First-principles data

Crystal, Case, Functional, Remark, Result
"bare α-quartz SiO2(0001), closed by siloxane bridges", "reaction HfCl4 → HfCl3* + Cl* (dissociative adsorption), 1.44 nm² cell", transition-state theory on r²SCAN+rVV10, this method missed its lab check on barriers; a lower path may exist; may be largely strain; the saddle may be that of another motion, "log10 r (r in s⁻¹ per free site), from the gas phase at 1 Torr and 100 °C -49.4; log10 r (r in s⁻¹ per free site), from the gas phase at 1 Torr and 200 °C -38.8; log10 r (r in s⁻¹ per free site), from the gas phase at 1 Torr and 300 °C -31.9; log10 r (r in s⁻¹ per free site), from the gas phase at 1 Torr and 400 °C -27.1; log10 of the rate constant in s⁻¹ from the adsorbed state at 100 °C -42.4; log10 of the rate constant in s⁻¹ from the adsorbed state at 200 °C -31.0"
Cl-covered Si(111), "reaction GeH4(g) + Cl* → GeH3* + HCl(g) (exchange with a surface group; the two bonds swap partners) at a surface Si atom, 1.15 nm² cell", transition-state theory on r²SCAN+rVV10, not checked against measurements, log10 of the barrier-crossing rate in s⁻¹ per vacant site from the gas phase at 400 °C and 1 Torr -20.3; log10 of the barrier-crossing rate in s⁻¹ per vacant site from the gas phase at 600 °C and 1 Torr -14.9; log10 of the barrier-crossing rate in s⁻¹ per vacant site from the gas phase at 800 °C and 1 Torr -11.4; log10 of the barrier-crossing rate in s⁻¹ per vacant site from the gas phase at 1000 °C and 1 Torr -9.0
"clean Ge(001)-2×1, with its top layer of Si", "reaction PH3(g) → PH2* + H* (dissociative adsorption) at the two atoms of one dimer (bare Si and bare Si), 2.56 nm² cell", transition-state theory on rev-vdW-DF2//r²SCAN+rVV10, r2SCAN+rVV10 missed its lab check on barriers, "log10 r (r in s⁻¹ per free site), from the gas phase at 1 Torr and 500 °C 4.7; log10 of the rate constant in s⁻¹ from the adsorbed state at 300 °C 7.5; log10 of the rate constant in s⁻¹ from the adsorbed state at 400 °C 8.2; log10 of the rate constant in s⁻¹ from the adsorbed state at 500 °C 8.8"